When the (11-1) surface of PdV2O6 (P-1) is calculated with r²SCAN+U+rVV10, the surface energy is 0.41 J/m2.
We ran r²SCAN+U on the (10-1) surface of Mn3(PO4)2 (P21/c) and found that its surface energy is 0.65 J/m2.
When the (01-1) surface of Bi6Ti4O17 (P1) is calculated with r2SCAN meta-GGA, the surface energy is 0.89 J/m2.
When a (10-13)-oriented surface of Zr2Mo3C5 (P-6m2) is calculated with DFT-LDA, the surface energy is 3.08 J/m2.
We ran r2SCAN meta-GGA on the (411) surface of CrGa4 (Im-3m) (no spin) and found that its surface energy is 1.71 J/m2.
When a (001)-oriented surface of Bi23MoAs8Te24 (Cm) is calculated with r²SCAN+rVV10, the surface energy is 0.30 J/m2.
When a (0001)-oriented surface of Fe5Co4Si (R-3m) is calculated with r2SCAN meta-GGA, the surface energy is 2.79 J/m2.
When the (100) surface of NbIr (P4/mmm) is calculated with r2SCAN meta-GGA, the surface energy is 2.85 J/m2.
When a (121)-oriented surface of LaInSeS2 (Pnma) is calculated with r²SCAN+rVV10, the surface energy is 0.67 J/m2.
When a (310)-oriented surface of La3Cu2Sb4 (I-42d) is calculated with r2SCAN meta-GGA, the surface energy is 0.86 J/m2.
We ran r2SCAN meta-GGA on a (211)-oriented surface of zinc-blende cadmium telluride (F-43m) and found that its surface energy is 0.39 J/m2.
We ran r2SCAN meta-GGA on the (10-14) surface of LiAg3Ta4O12 (R3) and found that its surface energy is 1.05 J/m2.
When a (001)-oriented surface of Sc2Nb2F13 (P-1) is calculated with r2SCAN meta-GGA, the surface energy is 0.47 J/m2.
When a (110)-oriented surface of Cs12Zn5GeSe12 (P1) is calculated with r²SCAN+rVV10, the surface energy is 0.23 J/m2.
We ran r2SCAN meta-GGA on a (131)-oriented surface of TaNiB2 (Cmcm) and found that its surface energy is 2.63 J/m2.
We ran r2SCAN meta-GGA on a (10-1)-oriented surface of Ta35MoN18 (Cm) and found that its surface energy is 3.11 J/m2.
We ran r2SCAN meta-GGA on a (10-12)-oriented surface of Sc2Co3Si (P6_3/mmc) and found that its surface energy is 1.93 J/m2.
When a (100)-oriented surface of RhPdAuIn2 (Cmmm) is calculated with r2SCAN meta-GGA, the surface energy is 1.10 J/m2.
When a (110)-oriented surface of ZnBe3Te4 (I-42m) is calculated with r2SCAN meta-GGA, the surface energy is 0.40 J/m2.
We ran r²SCAN+rVV10 on a (10-1)-oriented surface of BaGa4Se7 (BGSe) (Pc) and found that its surface energy is 0.47 J/m2.
We ran r²SCAN+rVV10 on a (211)-oriented surface of MgInGaS4 (P4_122) and found that its surface energy is 0.65 J/m2.
When a (01-12)-oriented surface of Cs2O (cesium oxide) (P-3m1) is calculated with r²SCAN+rVV10, the surface energy is 0.21 J/m2.
When the (116) surface of Mg2SnP2Te (I-4m2) is calculated with r²SCAN+rVV10, the surface energy is 0.68 J/m2.
When a (01-12)-oriented surface of BaZnS2 (P3_121) is calculated with r2SCAN meta-GGA, the surface energy is 0.53 J/m2.
We ran r2SCAN meta-GGA on the (321) surface of Ti4Ge3 (I-43d) and found that its surface energy is 1.93 J/m2.
When the (10-10) surface of Ti2AuO (P63/mmc) is calculated with r2SCAN meta-GGA, the surface energy is 1.24 J/m2.
When a (02-21)-oriented surface of Rh6RuTe8 (P-3m1) is calculated with r²SCAN+rVV10, the surface energy is 0.81 J/m2.
We ran r2SCAN meta-GGA on a (0001)-oriented surface of CaY3CuAu3Si4 (P6_3/mmc) and found that its surface energy is 1.59 J/m2.
When a (101)-oriented surface of CuAl2-type Zr2Ni (spin polarization neglected) is calculated with r2SCAN meta-GGA, the surface energy is 1.86 J/m2.
We ran r²SCAN+rVV10 on a (011)-oriented surface of MgCdIn2I6 (P2_1/m) and found that its surface energy is 0.26 J/m2.
We ran DFT (PBEsol) on a (111)-oriented surface of LiHfAl2 (Fm-3m) and found that its surface energy is 1.29 J/m2.
When a (01-15)-oriented surface of Cu3Si2 (R-3m) is calculated with r2SCAN meta-GGA, the surface energy is 0.85 J/m2.